Q: What does LDA give for IrBaSO (P2$_{1}$/m) (remark: doubtful: it includes the strain energy of another functional's geometry)?
A: The formation energy is -1.4 eV/atom.